DFT results

We ran rev-vdW-DF2 on a (110) film of SrCaAuAg (about 8 Å thick, with Zn for the outermost Ag) and found that its work function φ is 3.00 eV.